We ran ωB97X-D3(BJ) on gaseous Sc(NCO)3⁺ (doublet, cation of: tris(isocyanato)scandium) and found that its shortest Sc–N bond length (central atom to ligand) is 1.904 Å, its max. central atom-ligand distance d(Sc-N) is 2.022 Å, its θ_min(N–Sc–N) is 75 deg and its widest N–Sc–N angle is 122 deg.
We ran r2SCAN+rVV10 on one Sc atom on free-standing monolayer h-BN with a six-atom hole (one ring) whose 6 rim atoms each carry one H (at the energy maximum along the penetration reaction coordinate) and found that its closest Sc–N distance is 2.44 Å and its deformation energy, E_def, of the 2D sheet is 2.51 eV.
We ran PBE0-D3(BJ) on gaseous Sc(Me-amd)3 (Me-amd: N,N'-dimethylacetamidinate) and found that its distance from the Sc centre to the nearest N ligand atom is 2.188 Å, its longest Sc–N coordination bond length at the Sc centre is 2.191 Å, its q_IAO(Sc) of the central atom is 1.37 e and its Q_Bader(Sc), central atom is 2.11 e.